InGa2P3 (R3), at 4.5 GPa by PBE => orientationally averaged effective hole mass (harmonic average) 0.246 m_0
ordered Mo<sub>0.5</sub>W<sub>0.5</sub>Te<sub>2</sub> (P-6m2, No. 187) by rev-vdW-DF2 => V/N 25.4 Å³/atom
NiPtAu2 (P-6m2) by MACE-MPA-0 (machine-learned potential) => Hill shear modulus 42.46 GPa, Young's modulus (Voigt–Reuss–Hill average) 117.7 GPa, elastic tensor component C<sub>11</sub> 257.8 GPa, elastic tensor component C<sub>12</sub> 161.2 GPa, elastic tensor component C<sub>13</sub> 118.7 GPa, elastic tensor component C<sub>33</sub> 246.0 GPa
Ru<sub>11</sub>Rh (Pmm2, No. 25) by SevenNet-0 (machine-learned potential) (remark: without LO-TO splitting) => top zone-centre optical mode 258 cm-1